compound & system & method & remark & energy of the 0/-2 transition level relative to the valence-band edge of Si$_{0.5}$Ge$_{0.5}$ [eV] & energy of the -1/-2 transition level relative to the valence-band edge of Si$_{0.5}$Ge$_{0.5}$ [eV] \\
\hline
interstitial O near the interface of SiO$_{2}$ on Si$_{0.5}$Ge$_{0.5}$(001) strained to Si & 2.4 Å into the amorphous SiO2 from interface 1, bonded to 2 Si at charge 0, bonded to 2 Si at charge -2 & HISS & one site in one model; one charge is only metastable; includes a wider rearrangement of the stack; the defect moves or rebonds away from this site; not converged with the cell's size; its depth differs with its charge; the same calculation in HSE06 missed its lab check & -0.55 & -1.09 \\